DFT results

With MACE-MPA-0 (machine-learned potential), we obtain for Mg3GeO (Pm-3m, cubic) a longitudinal acoustic velocity (polycrystalline average) of 6.402 km/s, an aggregate shear-wave velocity V_S of 3.672 km/s and a θ_D from the mean sound velocity of 486.3 K.
Calculations on Cd3GeTe4 (Pm-3m, cubic) with PET-OMat-S (machine-learned potential) yield a longitudinal acoustic velocity (polycrystalline average) of 3.399 km/s, an aggregate shear-wave velocity V_S of 1.840 km/s and a θ_D from the mean sound velocity of 200.3 K.
With MACE-MPA-0 (machine-learned potential), we obtain for LiNbRhIn (F-43m, cubic) (constrained to the LiNbRhAl lattice) a longitudinal acoustic velocity (polycrystalline average) of 6.464 km/s, an aggregate shear-wave velocity V_S of 3.323 km/s and a θ_D from the mean sound velocity of 454.5 K.
With GGA-PBEsol, we obtain for PuPd (Pnma, orthorhombic) a longitudinal acoustic velocity (polycrystalline average) of 2.878 km/s, an aggregate shear-wave velocity V_S of 1.140 km/s and a θ_D from the mean sound velocity of 137.9 K.